Calculated properties

1. InMg2Y3 (P-3m1, No. 164): MACE-MPA-0 (machine-learned potential) elastic tensor component C44 24.94 GPa, ν (Hill average) 0.257, longitudinal sound velocity v_l (polycrystalline) 4.480 km s⁻¹, transverse elastic wave velocity in the polycrystal 2.563 km s⁻¹, Debye temperature Θ_D from the average sound velocity 282.2 K
2. Ga2SbTe4 (I4/m, No. 87): HSE06 heat of formation -0.19 eV atom⁻¹